Calculated properties

HSE06 hybrid DFT gives a Fe interstitial defect adjacent to a H interstitial defect (Fe_{i}–H_{i}) in Si (charge 0, spin 3/2, about Cs symmetry, nucleus: Si with 4 Si at 2.36 to 2.39 Å and 1 Fe at 2.88 Å, 2.88 Å from the atom with the most spin, mean of 2 alike) (remark: the isotropic part lacks core polarization) a ²⁹Si Fermi contact term of -8.78 MHz and a silicon-29 dipolar hyperfine coupling constant (A∥ − A_iso)/2 of -0.50 MHz.